Computed values

With ωB97M-V/C-PCM//B3LYP-D4, we obtain for aqueous Ge-O scission with HCl as the etching species (Ge(OH)F$_{2}$-OSiH$_{3}$ cluster for SiGe oxide) (associative reaction path, 1 M etchant as a preformed complex, 3 added explicit waters) (remark: this method missed its lab check) a Gibbs energy of the reactant complex relative to the separated reactants (25 °C) of 29.5 kJ/mol, a Gibbs energy of the first transition state relative to the separated reactants (Ge-Cl forms, 25 °C) of 30.0 kJ/mol, a Gibbs energy of the first intermediate relative to the separated reactants (adduct, 25 °C) of -4.7 kJ/mol, a Gibbs energy of the second transition state relative to the separated reactants (Ge-O forms and H transfer, 25 °C) of 10.3 kJ/mol, a Gibbs energy of the second intermediate relative to the separated reactants (adduct, 25 °C) of -22.3 kJ/mol and a Gibbs energy of the third transition state relative to the separated reactants (2 H transfers, 25 °C) of 3.9 kJ/mol.
With ωB97M-V with measured sublimation enthalpies and rev-vdW-DF2's formation energy of the solid, we obtain for the reaction Ti(N(CH3)2)2Cl2(g) + 2 SiH3N(CH3)2(g) → TiSi2(s) + 4 CH3NCH2(g) + 4 H2(g) + 2 HCl(g) (remark: this method missed its lab check) a reaction enthalpy at 298 K of 5.86 eV.
Calculations on the reaction Si-O + H2 → Si-H + H-O of one molecule with one Si-O bond in MgSiO$_{3}$ with an amorphous structure (search over bonds of this kind, lowest result) with PBE0-D3(BJ) on r2SCAN+rVV10 geometries (remark: the same calculation in r2SCAN+rVV10 missed its lab check on reaction energies; a learned potential made the glass; the search is unsure in glasses with a metal) yield a reaction energy (from the free gas and the empty glass, negative if favourable) of 0.28 eV.
Calculations on the oxidative attack of aqueous H$_{2}$O$_{2}$, together with HF, on the Ge–Si bond of the SiGe model cluster Ge(SiH$_{3}$)$_{2}$(OH)-SiH$_{3}$ (stepwise oxidation by 1 molar preassociated etchant with 3 added explicit waters) with r2SCAN-D4/SMD//B3LYP-D4 (remark: this method missed its lab check) yield a Gibbs energy of the product complex relative to the separated reactants (25 °C) of -426.1 kJ/mol.
With hybrid DFT (HSE06), we obtain for an interstitial aluminum atom in zircon-type ZrSiO$_{4}$ (remark: a lower state may be missing; the host's gap may be too narrow; this method missed its lab check) a transition level above valence band (+3/+1) of 4.81 eV, a transition level below conduction band (+3/+1) of 1.64 eV, a transition level above valence band (+1/0) of 5.49 eV and a transition level below conduction band (+1/0) of 0.97 eV.
Calculations on an O atom (in O3Ru; bonded to Ru) of reacted RuO4 (split into O2Ru (on Ge and Si), O (on Ge and Si) and O (on Si)) on (2×1)-reconstructed Si$_{0.5}$Ge$_{0.5}$(100) with each dimer atom capped by a single Cl (adsorbed at a surface density of 0.82 × 10¹⁴ per cm²) with r2SCAN ΔSCF on r2SCAN+rVV10 geometries (remark: not checked against measurements; one random arrangement of the alloy; other products may be lower) yield an initial-state part of the O 1s shift (relative to O bonded to Ru in gaseous RuO4) of -0.40 eV.
With PBEsol on HSE06 geometries, we obtain for a defect pair of phosphorus on the carbon site and boron on the carbon site in 4H-carborundum (4H polytype, charge +1, spin 1/2, on the quasi-cubic site of C and the quasi-cubic site of C, about C1 symmetry, nucleus: Si with 3 C at 1.88 to 1.89 Å and 1 B at 1.94 Å, 1.94 Å from the atom with the most spin, mean of 2 alike) (remark: the isotropic part lacks core polarization) an isotropic ²⁹Si hyperfine coupling a of 10.9 MHz and an axial ²⁹Si hyperfine coupling b (A∥ = a + 2b) of 0.31 MHz.
Calculations on a surface N atom (bonded to 3 Al, and to Si of the adsorbate; 0.1 Å above the adsorbate-free surface's top heavy atom) beside reacted SiH3(NMe2) (split into C2H8NSi (on Al and N) and H (on Al)) on clean AlN(10$\bar{1}$0) surface (adsorbed at a surface density of 1.08 × 10¹⁴ per cm²) with HSE06 ΔSCF on r2SCAN+rVV10 geometries (remark: its lab check passed, but had no case like this; other products may be lower) yield a core-level N 1s binding energy (from the vacuum level of the adsorbate-free surface, calibrated to one measured line) of 402.10 eV and a core-level N 1s binding-energy shift (relative to the substrate's own line) of 0.98 eV.
Calculations on an In atom (bonded to 6 O at 2.04 to 2.48 Å) in amorphous InZnO_x (In/Zn = 1/1) (defect-free, melt-quenched sample 7) with DFT (r2SCAN) (remark: such values missed their lab check, which had only other elements; a learned potential made the glass) yield a quadrupole coupling C_Q of ¹¹⁵In of -397 MHz and a field-gradient asymmetry η of 0.07.
Calculations on the reaction HfH(NH2)CpCl2* → HfH(NH2)CpCl* + Cl* on Hf/N-terminated HfN(100) with r2SCAN+rVV10//rev-vdW-DF2 (remark: this method puts whole depositions too far uphill) yield a reaction energy (each species adsorbed separately) of -0.45 eV.
Calculations on the reaction NH3* → NH2* + H* on Ru(10-15) precovered with 1.8 acac per nm² (1.69 nm² cell, acac: acetylacetonate) with optB88-vdW//rev-vdW-DF2 (remark: the same calculation in rev-vdW-DF2 missed its lab check on clean surfaces' barriers; the clean surface's cell may differ in width) yield an energy of the transition state less that on the clean surface, both relative to the gas of 0.07 eV.
With DFT (r2SCAN), we obtain for a Zn atom (bonded to 4 O; 3.13 Å from the defect) at an O vacancy holding one H (charge -1; as H on metal; the missing O was bonded to 1 In and 3 Zn; nearest metals In at 1.6 Å, Zn at 2.0 Å, Zn at 2.0 Å, Zn at 2.2 Å and Zn at 3.1 Å) in amorphous indium gallium zinc oxide with an atomic ratio of In:Ga:Zn = 2:1:3 (remark: such values missed their lab check; a learned potential made the glass; it may ionize in a larger cell; metals trap two of the electrons, and in HSE06 such forms are almost never as stable as charge +1) a quadrupole coupling C_Q of ⁶⁷Zn of 17.8 MHz and a field-gradient asymmetry η of 0.27.
With PBE0-D4//rev-vdW-DF2, we obtain for solid Lu(C14H26NO2)3 (C14H26NO2 has SMILES COCCN=C(C=C([O-])C(C)(C)C)C(C)(C)C) (molecular crystal, P21/c symmetry, primitive-cell Z = 4, hypothetical structure with the Er analogue as template) (remark: the same calculation in rev-vdW-DF2 missed its lab check on differences between like compounds) a static sublimation energy (no vibrations) of 150.8 kJ/mol, a sublimation enthalpy at 298 K (estimated as the static energy minus 2RT) of 145.9 kJ/mol and a D4 dispersion part of the static sublimation energy of 186.2 kJ/mol.
Calculations on an O atom (bonded to 1 Ga and 2 Zn; 3.19 Å from the defect) at an O vacancy (charge 0; the missing O was bonded to 1 Ga and 3 Zn; nearest metals Zn at 1.6 Å, Ga at 1.6 Å, Zn at 2.4 Å, Zn at 2.4 Å and Ga at 3.2 Å) in amorphous GaZnO_x (Ga/Zn = 1/5) with HSE06 on r2SCAN geometries (remark: such values missed their lab check; a learned potential made the glass) yield a quadrupole coupling C_Q of ¹⁷O of 4.27 MHz.
With DFT (r2SCAN), we obtain for a Ga atom (bonded to 5 O; 3.39 Å from the defect) at an O vacancy (charge 0; the missing O was bonded to 1 In and 2 Ga; nearest metals Ga at 1.5 Å, In at 1.9 Å, Ga at 2.2 Å, Ga at 3.4 Å and Ga at 3.5 Å) in amorphous indium gallium zinc oxide with an atomic ratio of In:Ga:Zn = 3:2:1 (remark: such values missed their lab check; a learned potential made the glass; the sign means little, as η is near 1) a quadrupole coupling C_Q of ⁷¹Ga of 17.0 MHz and a field-gradient asymmetry η of 0.98.
With DFT (PBEsol), we obtain for nickel (space group #225) (sheared along [$\bar{1}$$\bar{1}$2] on (111), cell otherwise free to relax) (remark: past the first instability in PBEsol) a strain normal to the plane (at 17.5% shear strain) of 2.7 %, a strain normal to the plane (at 21% shear strain) of 3.9 %, a strain normal to the plane (at 24.5% shear strain) of 5.1 %, a strain normal to the plane (at 28% shear strain) of 6.4 % and a strain normal to the plane (at 31.5% shear strain) of 7.8 %.
With r2SCAN molecular dynamics, we obtain for one impact of a neutral 25 eV Xe atom on adsorbate-free buckled-dimer Si(100)-p(2×2) surface (target at 0 K, bombarded at normal incidence, line of incidence 1.79 Å from Si in the surface plane and 0.84 Å from Si 1.4 Å beneath it, depth zero at the highest host atom, negative on the vacuum side) (remark: one trajectory, not a mean) a gain in potential energy (at 1.3 fs) of -0.01 eV, a gain in potential energy (at 11.6 fs) of 0.06 eV, a gain in potential energy (at 22.3 fs) of 0.38 eV, a gain in potential energy (at 33.2 fs) of 1.31 eV, a gain in potential energy (at 44.5 fs) of 3.06 eV and a gain in potential energy (at 56.5 fs) of 5.36 eV.
With transition-state theory on rev-vdW-DF2//r2SCAN+rVV10, we obtain for the reaction AlMe3 → AlMe2* + Me* (dissociative adsorption) on Ta(110) clean surface (in-plane supercell area 1.23 nm²) (remark: r2SCAN+rVV10 missed its lab check on barriers; a barrierless path may exist; a lower path may exist) a log10 of the rate constant of crossing the barrier in s⁻¹ (from the adsorbed state, 100 °C) of 10.6, a log10 of the rate constant of crossing the barrier in s⁻¹ (from the adsorbed state, 200 °C) of 11.1, a log10 of the rate constant of crossing the barrier in s⁻¹ (from the adsorbed state, 300 °C) of 11.4 and a log10 of the rate constant of crossing the barrier in s⁻¹ (from the adsorbed state, 400 °C) of 11.6.
Calculations on Cu in the Σ19 (331)[1$\bar{1}$0] symmetrical tilt grain boundary of fcc Al (solute concentration per unit boundary area: 1.15 nm⁻²) with DFT (PBEsol) (remark: the same calculation in r2SCAN missed its lab check) yield a segregation energy from its most stable site in bulk Al (negative if bound) (most stable site) of -0.40 eV.
Calculations on an O atom (bonded to 3 Ga; 2.80 Å from the defect) at an O vacancy holding two H (charge +2; as one H on metal and a hydroxyl; the missing O was bonded to 3 Ga; nearest metals Ga at 1.8 Å, Ga at 2.0 Å, Ga at 2.2 Å, Ga at 3.1 Å and Zn at 3.6 Å) in amorphous Ga-Zn oxide (Ga:Zn = 5:1) with DFT (r2SCAN) (remark: such values missed their lab check; a learned potential made the glass) yield a quadrupole coupling C_Q of ¹⁷O of 5.45 MHz and a field-gradient asymmetry η of 0.35.
Calculations on rhenium on the zinc site in ordered Mg$_{0.125}$Zn$_{0.875}$Se (space group #216) (chemically ordered alloy, 4b position with a first shell of 4 Se at a mean radius of 2.47 Å, μ − μ$_{element}$ = 0 eV for Re and 0 eV for Zn) with r2SCAN with HSE06 band edges (remark: an unsure finite-size correction; not checked against measurements) yield a formation energy with Fermi level at valence band top (charge +3) of 2.23 eV.
Calculations on cyclo[C(CHCH)CHCHCHCH](ads) → cyclo[C(CHC)CHCHCHCH](ads) + H(ads) over Al-terminated Ni$_{2}$Al$_{3}$ (10$\bar{1}$1) with optB88-vdW//rev-vdW-DF2 (remark: the same calculation in rev-vdW-DF2 missed its lab check) yield an activation barrier from the adsorbed reactant of 0.94 eV.
With LAK on r2SCAN geometries, we obtain for InSb:Mg (F-43m, N_Mg = 4.5×10²⁰ cm⁻³, 3.12% of In sites) (ordered neutral dopants, r2SCAN+rVV10 lattice parameters of the pristine host, spin-orbit coupling neglected) (remark: not checked against measurements) a band velocity relative to the undoped band's (corrected for the array's band folding, at the Fermi surface) of 0.97, a spectral weight kept by the unfolded band (at the Fermi surface) of 99 %, a share of the band on Mg (at the Fermi surface) of 0.3 % and a share of the band on the replaced atom before doping (at the Fermi surface) of 0.7 %.
Calculations on carbon on the oxygen site with added hydrogen near the interface of a-HfO$_{2}$ on a-InGa$_{3}$Zn$_{2}$O$_{8}$ (z = 6.8 Å into amorphous InGa$_{3}$Zn$_{2}$O$_{8}$, with z = 0 at interface 2) with HISS (remark: one site in one model; a metastable level in HSE06; includes a wider rearrangement of the stack; an unsure charge correction; the same calculation in HSE06 missed its lab check) yield a transition level above valence band of amorphous InGa3Zn2O8 (+4/+3) of 2.23 eV.
With ωB97M(2) with measured sublimation enthalpies and rev-vdW-DF2's formation energy of the solid, we obtain for the reaction Ti(N(CH3)2)3Cp(g) + SiH3N(CH3)2(g) → TiSi(s) + HN(CH3)2(g) + 3 CH3NCH2(g) + 5/2 C2H4(g) (remark: the same calculation in ωB97M-V missed its lab check) a reaction enthalpy at 298 K of 3.99 eV.
Calculations on the transfer of one oxygen atom from HCHO* to the surface, leaving CH$_{2}$*, on Mo(110) initially covered with 2.3 Cp rings/nm² (slab cell with a surface area of 1.75 nm²) with r2SCAN+rVV10//rev-vdW-DF2 (remark: not checked against measurements) yield a reaction energy (each species adsorbed separately) of -1.74 eV.
Calculations on gaseous Al(CH2tBu)Cl2 (name: dichloro(neopentyl)aluminium) with G0W0@ωB97X-D3(BJ)//ωB97X-D3(BJ) (remark: not checked against measurements) yield a binding energy of occupied level 2 (counted from the highest, with levels of like energy grouped) of 11.6 eV, a binding energy of occupied level 3 (counted from the highest, with levels of like energy grouped) of 11.9 eV, a binding energy of occupied level 4 (counted from the highest, with levels of like energy grouped) of 11.9 eV, a binding energy of occupied level 5 (counted from the highest, with levels of like energy grouped) of 12.2 eV, a binding energy of occupied level 6 (counted from the highest, with levels of like energy grouped) of 12.4 eV and a binding energy of occupied level 7 (counted from the highest, with levels of like energy grouped) of 12.7 eV.
With r2SCAN+rVV10, we obtain for Si substituting for Hf paired with an O vacancy at the 180° domain wall on (010) in polar orthorhombic (Pca2₁) HfO$_{2}$ (tetragonal distortion in phase across the boundary, polar layers not offset, net charge 0, pair at nonpolar parent coordinates (0, 0, 0) and (0.25, -0.25, 0.25), O site of coordination number 3, 53 Å² of boundary per pair) a shortest bond of Si (at its best place at the wall) of 1.67 Å, a Bader charge of Si (at its best place at the wall) of 3.30 e, a shortest bond of Si (in its preferred domain) of 1.67 Å and a Bader charge of Si (in its preferred domain) of 3.30 e.
With PBEsol on HSE06 geometries, we obtain for an O vacancy (charge +2; 0.6 Å into the amorphous SiO2 from the SiO2/HfO2 interface nearest the channel's upper face; nearest its centre are O at 1.7 Å, Hf at 2.3 Å and O at 2.5 Å) in a stack of (110) silicon with HfO$_{2}$ over an interlayer of SiO$_{2}$ (remark: atoms' shifts narrowly missed their lab check; one small model of the interface; includes a wider rearrangement of the stack) an initial-state O 1s binding-energy shift caused by the defect (one atom 3.3 Å from the defect's centre, the lower in value of 2 sorts there) of 0.23 eV, an initial-state O 1s binding-energy shift caused by the defect (one atom 3.3 Å from the defect's centre, the higher in value of 2 sorts there) of 0.29 eV, an initial-state O 1s binding-energy shift caused by the defect (one atom 3.5 Å from the defect's centre) of 0.25 eV, an initial-state Si 2p binding-energy shift caused by the defect (one atom 3.5 Å from the defect's centre) of 0.48 eV and an initial-state Si 2p binding-energy shift caused by the defect (one atom 3.6 Å from the defect's centre) of 0.52 eV.
Calculations on N$_{2}$O* → N$_{2}$* + O* on Rh(111) with 9.9 × 10¹⁴ O atoms/cm² present beforehand (slab cell with a surface area of 1.01 nm²) with rev-vdW-DF2 (remark: this method missed its lab check on clean surfaces' barriers; the barrier may be far too high, as the path may not begin at the reactant's lowest pose; the layer rearranges into a higher form than its reference, and a lower one may exist; the search may have missed a lower arrangement of the layer) yield an activation barrier from the adsorbed reactant of 1.06 eV and an energy of the transition state relative to the gas-phase reactant of 0.84 eV.
With DD-r2SCAN, we obtain for a defect pair of a vacancy on the oxygen sublattice and hafnium on the aluminum site in α-aluminium oxide (lowest-energy configuration for each charge state) (remark: not checked against measurements) a relaxation volume (charge +1, Fermi level at the valence band top) of 6.5 Å³, a relaxation volume (charge +1, Fermi level at the conduction band bottom) of 14.5 Å³, a slope of the formation energy with tensile biaxial strain in the (001) plane (charge +1, Fermi level at the valence band top) of -141 meV/%, a slope of the formation energy with tensile strain under uniaxial stress along [100] (charge +1, Fermi level at the valence band top, minimum over orientations) of -54 meV/% and a slope of the formation energy with tensile strain under uniaxial stress along [100] (charge +1, Fermi level at the valence band top, maximum over orientations) of -46 meV/%.
Calculations on an In atom (bonded to 4 O; 2.45 Å from the defect) at interstitial H (charge +1; as a hydroxyl; nearest metals In at 2.4 Å, Ga at 2.4 Å, Ga at 2.5 Å, In at 2.6 Å and In at 3.8 Å) in amorphous InGaO_x (In/Ga = 1/1) with HSE06 on r2SCAN geometries (remark: such values missed their lab check, which had only other elements; a learned potential made the glass) yield a quadrupole coupling C_Q of ¹¹⁵In of -239 MHz.